At the r2SCAN on r2SCAN+rVV10 geometries level, a surface Si atom (bonded to 3 Si, and to Si of the adsorbate; 0.3 Å below the adsorbate-free surface's top heavy atom) beside reacted SiH3(NEt2) (split into SiH3 (on Si) and C4H10N (on Si)) on adsorbate-free Si(100) with buckled Si-Si dimers in a p(2×2) arrangement (at a coverage of 0.85/nm²) (remark: other products may be lower) shows a Bader atomic charge q(Si) in the electronic ground state of -0.06 e and a Bader charge on Si in the core-hole state, including the charge of the hole of -1.49 e.
According to RPBE on rescaled rev-vdW-DF2 geometries, As in place of one Ti atom in the top plane of the Si/Ti-terminated C54-TiSi2(131) surface (c > b > a cell setting) (remark: the same calculation in rev-vdW-DF2 missed its lab check on pure metals; metastable, as the impurity lies lower away from the site) has a substitution energy of As for Ti (As referenced to gas-phase AsH3 minus 3/2 H2, Ti to solid Ti) of 0.80 eV and a segregation energy E_seg with respect to the same type of site at a depth of 4.6 Å (negative if this site is favoured) of -2.72 eV.
According to r2SCAN+rVV10, one Bi atom on free-standing pristine monolayer 1T-SnS2 (remark: not checked against measurements) has a permeation barrier across the sheet, referenced to the landing site of 3.48 eV and a barrier to cross the sheet from its most stable binding site of 3.87 eV.
At the rev-vdW-DF2 level, the transfer of one hydrogen atom from CH3CH(CH3)OH* to the surface, leaving CH3CH(CH3)O*, on Ru(0001) initially covered with 1.9 EtCp groups/nm² (simulation cell of 1.59 nm² in the surface plane) shows a length of the breaking O-H bond in the transition state of 1.41 angstrom, an imaginary frequency of the transition state (magnitude, rigid slab) of 1110 cm^-1, a net Bader charge on the adsorbate in the activated complex of -0.40 e and a ΔE_ZPE‡ for the forward reaction of -0.22 eV.
According to RPBE//r2SCAN+rVV10, the etch step *IrF4 + *F → IrF5(g) (the Ir is an adatom, and takes F from the terrace) on Ir(111) with 1.0 F per nm² on its terrace (1.02 nm² cell) (remark: not checked against measurements; other bonds change too; the open-shell product is less sure) has an energy change of reaction through to fully separated products of 2.04 eV, a product desorption energy of 1.52 eV and an E_des of the product from its lowest-energy adsorbed state found of 1.91 eV.
At the ωB97X-D3(BJ) level, the transition state of the gas-phase silylation MoH2Cp2 + SiH4 → MoH(SiH3)Cp2 + H2 (along the singlet reaction coordinate) shows a modulus of the imaginary frequency ω‡ of 1035 cm^-1, a bond length d_H–Si of the additional bond between the two reacting species of 1.78 angstrom, a Mayer bond order (MBO) of the additional H–Si bond linking the reactants of 0.25 and a q_Hirshfeld (first reactant fragment) of 0.39 e.
According to r2SCAN+rVV10, the 180° domain wall on (010) in polar orthorhombic (Pca21) ZrO2 (with the tetragonal pattern kept and the polar layers shifted by half a cell, at -3% biaxial strain across the polar axis) (remark: not checked against measurements) has a domain wall energy of 335 mJ/m², a rigid-wall hopping barrier for one step, O staying in its cation tetrahedron of 16.2 mJ/m², an electric field at which the rigid-wall migration barrier vanishes at 0 K, with oxygen staying inside its cation tetrahedron of 1.0 MV/cm, a ΔP across the wall (O staying in its cation tetrahedron) of 128.5 μC cm⁻² and a normal expansion at the domain wall, δ⊥ of 10 pm.
At the HSE06-D3(BJ)//r2SCAN+rVV10 level, the reaction O-H* + Sn(NMe2)4 → O-Sn(NMe2)3* + HNMe2 (first ligand exchange) on hydroxylated m-HfO2(-111) with 2.3 terminal and 2.3 bridging OH groups per nm² (1.31 nm² slab cell) (remark: r2SCAN+rVV10 missed its lab check on barriers) shows a ΔE‡ (from the adsorbed state) of 0.09 eV, a TS energy vs. separated reactants of -2.25 eV, a reverse activation barrier measured from the adsorbed final state of 0.93 eV and an energetic span of the reaction path, desorption included (largest rise from any state to a later one) of 0.65 eV.
According to ωB97M-V/SMD//B3LYP-D4, the reaction of the HF2⁻ anion with Si(CH3)(NH2)2–NHSiH3 (model compound for SiCN) that cleaves the Si–N linkage in water (3 extra explicit H2O, [etchant] = 1 M, associative pathway) (remark: this method missed its lab check) has a relative free energy of the product complex (PC) at 25 °C, with the sum of the isolated reactants set to zero of -6.7 kJ/mol.
According to LAK on r2SCAN geometries, an O atom (bonded to 4 In; 3.92 Å from the defect) at interstitial H (charge -1; as H on metal; nearest metals In at 1.8 Å, In at 2.0 Å, In at 2.5 Å, In at 3.3 Å and In at 3.7 Å) in amorphous In2O3 (remark: such values missed their lab check; a learned potential made the glass; usually not the lowest form at this charge) has a nuclear quadrupole coupling constant C_Q of ¹⁷O of -2.43 MHz.
At the r2SCAN level, LiNbO3 in No. 161 (LiNbO3 prototype, fully relaxed shear in the (0001)[2-1-10] slip system) shows an elastic strain energy per atom at a shear strain of 1.4% of 0.4 meV per atom, an elastic strain energy per atom at a shear strain of 3.5% of 2.4 meV per atom, an elastic strain energy per atom at a shear strain of 7% of 9.7 meV per atom, an elastic strain energy per atom at a shear strain of 10.5% of 21.7 meV per atom, an elastic strain energy per atom at a shear strain of 12.2% of 29.1 meV per atom and an elastic strain energy per atom at a shear strain of 14% of 36.9 meV per atom.
At the rev-vdW-DF2//r2SCAN+rVV10 level, the reaction HCl(g) → Cl(surface) + 1/2 H2(g) on bare Ag(100) following chlorine adsorption, 18.1 × 10¹⁴ cm⁻² Cl added (lateral cell area of 1.33 nm²) (remark: r2SCAN+rVV10 missed its lab check; a rebuilt layer, which a real surface needn't reach) shows an average reaction energy from zero to this coverage of -0.38 eV.
At the rev-vdW-DF2 level, MoOCl4(a) → MoOCl3(a) + Cl(a) on the Mo(110) surface with a preadsorbed oxygen density of 10.7 atoms/nm² (simulation cell of 1.12 nm² in the surface plane) (remark: the layer has a lower arrangement that the search missed; the barrier may be far too high, as the path may not begin at the reactant's lowest pose; the layer rearranges into a higher form than its reference, and a lower one may exist; a lower path, on which other bonds change too, may exist) shows a length of the breaking Mo-Cl bond in the transition state of 2.95 angstrom, an imaginary frequency of the transition state (magnitude, rigid slab) of 77 cm^-1, a net Bader charge on the adsorbate in the activated complex of -1.24 e and a ΔE_ZPE‡ for the forward reaction of -0.01 eV.
According to r2SCAN, an In atom (bonded to 5 O; 3.10 Å from the defect) at an O vacancy holding one H (charge +1; as H on metal; the missing O was bonded to 1 Ga and 2 Zn; nearest metals Ga at 1.8 Å, Zn at 2.1 Å, Zn at 2.8 Å, In at 3.1 Å and Ga at 3.7 Å) in reduced-density amorphous InGaZnO4 (ρ = 4.75 g cm⁻³) (remark: such values missed their lab check, which had only other elements; a learned potential made the glass) has a ¹¹⁵In quadrupolar coupling constant C_Q of -141 MHz and a quadrupole asymmetry parameter η of 0.72.
According to HSE06, F_O in amorphous In-Ga-Zn-O (In:Ga:Zn = 1:4:1) (in place of an O atom that had three Ga nearest neighbors at 1.80, 1.81 and 2.03 Å) (remark: a learned potential made the glass; not checked against measurements; one site in one model; the ion has left its site, so it's more like an interstitial near a neutral vacancy) has a charge-state transition level (-/+) under the CBM of -0.43 eV.
At the HSE06 level, 4% biaxially tensile-strained free-standing ML 2H-WS2 containing one W_S defect (remark: a charge is only barely stable; such values missed their lab check) shows a charge-state transition level (0/+) referenced to the VBM of 0.07 eV, a charge-state transition level (0/+) under the CBM of 1.31 eV, a charge-state transition energy E(+1/0) on the absolute vacuum scale of -5.82 eV, a charge-state transition level (-/0) referenced to the VBM of 1.34 eV, a charge-state transition level (-/0) under the CBM of 0.04 eV and a charge-state transition energy E(0/-1) on the absolute vacuum scale of -4.55 eV.
According to PBEsol with a finer k-mesh on r2SCAN+rVV10 geometries, the short-circuited Ru(0001)/Pca2_1-Hf0.5Zr0.5O2(111)/Ru(0001) heterostructure (abrupt monodomain MFM stack, ordered alloy of 6 cation layers, hcp Ru strained to the ferroelectric, 1/2 additional H per terminal cation at the top electrode, P taken relative to cubic fluorite and pointing toward that electrode) (remark: the same calculation in HSE06 missed its lab check) has a Φn (P pointing away from the interface) of 1.57 eV, an electron barrier height for polarization directed toward the interface of 1.65 eV, a p-type Schottky barrier with polarisation pointing away from the interface of 2.46 eV and a depth of the valence-band maximum below the electrode Fermi level (P toward the interface) of 2.38 eV.
According to r2SCAN, interstitial Cu in amorphous ZnSnO3 (charge: +2, configurational average over supercells) (remark: a learned potential made the glass) has a Q_Bader(Cu) at the initial minimum of the migration path of 1.17 e, a net spin moment at the initial site of the migration path of 1 Bohr magnetons, a shortest interatomic distance to Cu in the initial state of migration of 1.88 angstrom and a strain energy of the glass in the initial state of migration of 2.62 eV.
At the r2SCAN + SOC level, β-NbPd3 in Pmmn (r2SCAN structure, axes c < a < b) shows a specific Sharvin conductance, (111) plane of 0.424 ×10¹⁵ S/m².
According to r2SCAN on r2SCAN+rVV10 geometries, 2H-MoTe2:Nb (P63/mmc, 12.5% Mo-site substitution, [Nb] = 1.6×10²¹ cm⁻³) (bulk layered structure, periodically repeated neutral impurities, r2SCAN+rVV10 lattice of the pure host, spin-orbit coupling not included) (remark: the same calculation in HSE06 missed its lab check) has a m*_opt along c (rigid-band model of the undoped host at the same hole density) of 2.82 m_0 and a rigid-band in-plane (⊥ c) optical effective mass of the undoped host at the same hole density of 1.14 m_0.
At the transition-state theory on r2SCAN+rVV10 level, the reaction B-N + NH3 → B-NH2 + H-N of one molecule with one B-N bond in amorphous SiBCN with 8 at.% H (Si28B24N54C8H10 model) (one site selected for a low TS, d(B–N) = 1.46 Å, neighbors: 1 N + 2 C (attacked B), 1 B + 2 Si (leaving N), angles to the bond at N = 98°, 130°) (remark: not checked against measurements; the glass is a bond-switching model; the attacked bond doesn't fully break; no tunnelling or back reaction) shows a log10 prefactor (s⁻¹, incl. ZPE term, 25 °C) of 15.3, a log10 prefactor (s⁻¹, incl. ZPE term, 400 °C) of 14.1 and a log10 prefactor (s⁻¹, incl. ZPE term, 900 °C) of 13.8.
At the PBEsol level, Co at the Σ = 9 (114)[1-10] symmetric tilt grain boundary in fcc Cu (areal solute density 0.92 atoms/nm²) (remark: the same calculation in r2SCAN missed its lab check; a lower structure may exist; the solute's site lies off the boundary plane) shows a min. E_seg, E(most stable segregation site) − E(most stable site in bulk Cu) of 0.09 eV.
According to r2SCAN+rVV10, HNMe2 adsorbed on Ge(100)-(2×1), with one OH and one H on each dimer, and every OH on the same side of the row (0.78 intact molecules per nm²) has a shortest H-bond distance r(H···N), surface O-H donor of 1.64 angstrom and a largest-magnitude change in C-H bond length on adsorption (signed) of -0.013 angstrom.
At the r2SCAN+rVV10 level, one CO molecule in a-SiO2 (one supercell's bottleneck, ring window of 7 Si + 7 O atoms, centered 2.22 Å from the nearest atom of the guest-free host, minimum contact distance d(O–O) = 2.55 Å) (remark: a learned potential made the glass) shows a hop length of 5.1 angstrom, a maximum net displacement of a glass atom in the jump over the barrier of 0.1 angstrom, a saddle-point energy of that single hop relative to its higher-energy endpoint (lower-precision settings) of 0.58 eV and a migration energy Em for that individual jump from its deeper side, computed with coarser settings of 0.87 eV.
At the r2SCAN+rVV10 level, polar o-Hf0.5Zr0.5O2 with 12.5% of the cations replaced by Ce (ε_biax = -2%, (111) film, one Hf14Zr14Ce4O64 SQS, monodomain, axes: 1 long, 3 along P (P = 0 in fluorite)) (remark: not checked against measurements) shows a 33 component of the piezoelectric stress tensor e of -2.04 C/m2, a 31 component of the piezoelectric stress tensor e of -1.11 C/m2, a 32 component of the piezoelectric stress tensor e of -1.65 C/m2, a 15 component of the piezoelectric stress tensor e of -0.06 C/m2 and a 24 component of the piezoelectric stress tensor e of 0.78 C/m2.
At the LDA level, O-deficient, Ba-doped monoclinic ZrO2 (P21/c), 9.38% of cation sites holding Ba and 4.69% of O sites empty for charge neutrality (fully relaxed Zr29Ba3O61 supercell, one special quasi-random structure) (remark: not checked against measurements; the polar phase is strongly distorted) shows an energy relative to the polar orthorhombic Pca2_1 phase of 15.5 meV per formula unit.
According to PBE0-D3(BJ)//ωB97X-D3(BJ), the gas-phase DI process e⁻ + La(OH)2 → 2e⁻ + La(OH)⁺ + OH (remark: not checked against measurements) has a thermochemical threshold Eth(0 K) of 10.44 eV.
At the LAK on r2SCAN geometries level, an O atom (bonded to 1 Ga and 3 Zn; 3.31 Å from the defect) at an O vacancy holding one H (charge +1; as H on metal; the missing O was bonded to 2 In and 2 Zn; nearest metals Zn at 1.8 Å, Zn at 1.9 Å, In at 2.2 Å, In at 2.6 Å and Ga at 3.4 Å) in In-Ga-Zn oxide (amorphous, 2:1:2 metal atomic ratio) (remark: such values missed their lab check; a learned potential made the glass) shows a nuclear quadrupole coupling constant C_Q of ¹⁷O of -1.78 MHz.
According to r2SCAN+rVV10, wurtzite-structure GaN with 4.17% of its cation sites occupied by Y (fully relaxed Ga46Y2N48 supercell, one special quasi-random structure) has a volumetric mass density of 6.080 g/cc, an effective IR-active phonon frequency for E ⊥ c of 546 cm^-1 and an effective polar phonon frequency along the c axis of 518 cm^-1.
According to RPBE//rev-vdW-DF2, star-C4 adsorbed on Al-terminated Al3Ti(110) (star-C4: three bare carbon atoms around a fourth) (remark: the same calculation in rev-vdW-DF2 missed its lab check) has a formation energy ΔEf with respect to gaseous CH4 and H2 of 8.72 eV.
According to binary-encounter-Bethe (BEB) theory on Hartree-Fock orbitals with an ωB97M-V threshold, gaseous Ta(CH2Ph)Cl4 (name: (benzyl)tetrachlorotantalum) (remark: not checked against measurements; Hartree-Fock's electronic state may differ from DFT's) has an electron-impact ionisation rate coefficient for Maxwellian electrons at kT = 2 eV of 6.6e-16 m³/s, an electron-impact ionisation rate coefficient for Maxwellian electrons at kT = 3 eV of 5.5e-15 m³/s, an electron-impact ionisation rate coefficient for Maxwellian electrons at kT = 5 eV of 3.7e-14 m³/s and an electron-impact ionisation rate coefficient for Maxwellian electrons at kT = 10 eV of 2e-13 m³/s.
At the ωB97M-V//ωB97X-D3(BJ) level, the gas-phase dissociation InCl2(OMe)⁻ → InCl(OMe) + Cl⁻ (remark: not checked against measurements) shows a dissociation energy at 0 K of 2.26 eV.